Simulation summary

Within HSE06, hexagonal NW2 in P63/mmc, No. 194 is found to have a min. optical phonon freq. at Γ (imag. as negative) of 56.59 cm⁻¹.